{"formula": "individual Cu ad-atom on Cu(111) whose topmost layer has one in four atoms replaced by Sn", "xc": "PBEsol", "remark": "the same calculation in r2SCAN+rVV10 missed its lab check on metal adatoms; the added element's arrangement is assumed", "adsorption energy from the free atom (negative if bound) [eV]": -3.101}
{"formula": "single Co adatom on Mo(110) with Sn in a quarter of its top layer", "xc": "RPBE", "remark": "the same calculation in r2SCAN+rVV10 missed its lab check on metal adatoms; the added element's arrangement is assumed", "adsorption energy from the free atom (negative if bound) [eV]": -3.442}
{"formula": "Ru/Ru(0001), single adatom", "xc": "RPBE", "remark": "the same calculation in r2SCAN+rVV10 missed its lab check on metal adatoms; functionals disagree on its spin", "adsorption energy from the free atom (negative if bound) [eV]": -4.788}